Calculated properties

| Formula | Symmetry | System | Method | Remark | Result |
|---|---|---|---|---|---|
| VLa₃O₆ | P6̄2m | - | WC | doubtful: the gap is so narrow that the bands may be crossed or inverted | calculated band gap 0.04 eV |
| PtFeSi₂ | P2₁ | (001) surface plane, 14.1 Å thin film | PET-OMat-S (machine-learned potential) | - | surface energy 1.32 J/m2 |